HSE06 ΔSCF on r2SCAN+rVV10 geometries gives a C atom (in C2H5S, which has no bond to the surface; bonded to 2 H, C and S) of the adsorbed product of the step OH* + EtSH → SEt* + H2O on hydroxylated MgO(111) surface with 13.1 bridging OH groups per nm² (coverage = 1.09/nm2) (remark: its lab check passed, but had no case like this; the product may have lower forms) a C 1s core ionization energy (relative to the vacuum level of the surface with no adsorbate, calibrated using one experimental peak) of 288.24 eV.
RPBE ΔSCF on r2SCAN+rVV10 geometries predicts that a C atom (bonded to 2 H, C and S) of intact adsorbed BuSH on adsorbate-free (111) surface of CoSi2 with Si/Co/Si as its top three atomic layers (coverage = 0.91/nm2) (remark: its lab check passed, but had no case like this) has a C 1s core-electron binding energy (CEBE) from E_F on a scale anchored to one measured line of 284.73 eV.
HSE06 ΔSCF on r2SCAN+rVV10 geometries predicts that a C atom (in C5H15N2Si; bonded to 3 H and Si) of the adsorbed product of the step O-H* + SiMe2(NMe2)2 → O-SiMe(NMe2)2* + CH4 on (101)-oriented α-cristobalite SiO2 with a single-silanol surface concentration of 4.9 × 10¹⁴ cm⁻² (coverage = 0.61/nm2) (remark: its lab check passed, but had no case like this; the product may have lower forms) has a C 1s core ionization energy (relative to the vacuum level of the surface with no adsorbate, calibrated using one experimental peak) of 289.84 eV.
HSE06 ΔSCF on r2SCAN+rVV10 geometries gives a C atom (in C5H9O2; bonded to 3 H and C; one of 2 alike) of reacted acetylacetone (enol) (turned into C5H9O2 (with H from the slab, on Si)) on hydrogen-passivated Si(110) surface with one H per outermost Si atom (coverage = 0.80/nm2) (remark: other products may be lower) a C 1s core ionization energy (relative to the vacuum level of the surface with no adsorbate, calibrated using one experimental peak) of 289.50 eV.